formula; symmetry; case; theory; remark; result
Ge4SeS3; P-1; Pt on Ge's site, an ordered alloy, on the 2i site with 2 S + 1 Se neighbours at a mean 2.48 Å; r²SCAN+rVV10 with HSE06 band edges; "spin-orbit coupling matters here, and is left out; less sure for a partly filled d or f shell"; "charge-state transition level (0/+) referenced to the VBM 0.15 eV; charge-state transition level (0/+) under the CBM 1.46 eV"
the aqueous cleavage of the Si-C bond of Si(OH)F2-CH3 (a cluster model of a low-k organosilicate) by two HF; -; 3 further explicit waters, etchant at 1 mol/L, its parts already together, associative path; LC-ωPBE-D3(BJ)/SMD//B3LYP-D4; "this method missed its lab check; the change with temperature is unreliable; B3LYP-D4 and ωB97M-V disagree, so the saddle may be misplaced"; log10 of the Eyring rate constant per bond (s⁻¹) at 80 °C and 1 M preassociated etchant -10.8
SiH3CH3* → SiH2CH3* + H* on Ni/Si-terminated NiSi(111) with 1.3 iPr-amd per nm²; -; 1.54 nm² cell, iPr-amd: N,N'-diisopropylacetamidinate; rev-vdW-DF2; "this method missed its lab check on clean surfaces' barriers; an adsorbed state may be short-lived; only an estimate, as no saddle converged"; energy barrier for the surface reaction from the adsorbed initial state 0.23 eV
ferroelectric o-phase (Pca21) Hf0.5Zr0.5O2 (001) layer between two grounded Rh (110) contacts; -; 8 cation planes thick, ordered alloy, fcc Rh strained to fit the film, abrupt single-domain model, polarization counted from cubic fluorite, polarized from bottom to top, with one O moved from the film's outermost layer into the electrode at the bottom interface, one per 79 Å², neutral cell, planes counted from the interface that the polarization points away from; r²SCAN+rVV10; "not checked against measurements; an electrode reconstructed; the defect may be spread over several sites"; energy shift of the bands in cation layer 1 upon defect formation (EF set to zero) -0.19 eV
CH3O adsorbed on Rh(111) precovered with 1.9 (Cp) per nm²; -; 1.57 nm² cell; r²SCAN+rVV10//rev-vdW-DF2; "the same calculation in rev-vdW-DF2 missed its lab check on clean surfaces; the slab's lower magnetic state isn't used; the clean surface's cell may differ in width"; E_ads − E_ads(clean surface), positive if weaker 0.17 eV
InGaZnO4 (IGZO); No. 10; vacancy–tin defect pair (V_Zn–Sn_Ga), no cation disorder, net spin moment per supercell 1 μB in charge state 0 and 0 μB in charge state -1; DD-r²SCAN + one-dimensional multiphonon theory with HSE06 coupling; "one charge is never the lowest (negative U); such values missed their lab check badly, and real capture can be far faster"; direct MPE electron capture cross section at room temperature (initial charge 0) 4.5e-19 cm²
hexagonal gallium nitride; -; vacancy–indium defect pair (V_Ga–In_Ga), charge -3, atom: In with 4 N at 2.03 to 2.16 Å, part of the defect; HSE06 ΔSCF on r²SCAN geometries; such values missed their lab check, which had only other elements; In 3d core-level shift with respect to In_Ga in the 0 charge state -1.40 eV
hydroxylated (0001) surface of hexagonal La2O3 with 10.0 OH groups per nm²; -; F atom (bonded to 3 La of the surface) of reacted XeF2 (split into Xe (with no bond to the surface) and 2 × F (on La)), coverage 0.83 × 10¹⁴ cm⁻²; HSE06 ΔSCF on r²SCAN+rVV10 geometries; "its lab check passed, but had no case like this; one of several forms of this termination; the surface is metastable, as it has a lower form; other products may be lower; a little less sure, as it converged slowly"; F 1s core ionization energy (relative to the vacuum level of the surface with no adsorbate, calibrated using one experimental peak) 687.34 eV
monoclinic hafnium oxide; -; oxygen–niobium defect pair (O_i–Nb_Hf), charge 0, spin 1/2, about C1 symmetry, nucleus: O with 3 Hf at 2.04 to 2.16 Å, 2.55 Å from the atom with the most spin; r²SCAN on HSE06 geometries; this charge is never the stable one; "e²qQ/h for ¹⁷O 0.74 MHz; net spin within the atom's Voronoi cell 0.035 electrons"
gaseous C6H5I; -; name: iodobenzene; binary-encounter-Bethe (BEB) theory on G0W0 levels//ωB97X-D3(BJ); not checked against measurements; "total electron impact ionisation cross-section at 70 eV 19.1 Å²; total electron impact ionisation cross-section at 100 eV 18.1 Å²; total electron impact ionisation cross-section at 200 eV 13.9 Å²; total electron impact ionisation cross-section at 500 eV 7.97 Å²; total electron impact ionisation cross-section at 1000 eV 4.79 Å²"
Si3Ge:Te (P-4m2, [Te] = 2.5×10²⁰ cm⁻³, 0.694% of Si sites); -; ordered alloy, charge-neutral dopants repeated periodically, Si_2Ge_2-coordinated site, cell at the pristine-host r2SCAN lattice, site symmetry mm2 (C2v), spin-orbit omitted; DFT-r2SCAN; "not checked against measurements; another form is close in energy, and other methods may prefer it; its carriers are neither clearly free nor bound"; calculated shift in bandgap energy from the undoped to the doped crystal (host-like band edges) -0.019 eV
the gas-phase ion-pair formation e⁻ + SbMe2(NEt2) → SbMe2⁻ + NEt2⁺ (rearranged) + e⁻; -; -; PBE0-D3(BJ)//ωB97X-D3(BJ); not checked against measurements; 0 K thermochemical threshold energy 6.46 eV